Gold substituting for gallium (AuGa) in 3C-gallium(III) phosphide (charge -1, spin 1/2, about Cs symmetry, nucleus: P with 3 Ga at 2.33 to 2.35 Å and 1 Au at 2.42 Å, with the most spin) was studied in HSE06 (remark: the isotropic part lacks core polarization), where its isotropic ³¹P hyperfine coupling a equals 279 MHz and its axial ³¹P hyperfine coupling b (A∥ = a + 2b) equals 103 MHz.